Crystal; Space group; Theory; Calculated band gap [eV]
Y2AgSn; Amm2; HSE06 hybrid DFT; 0.00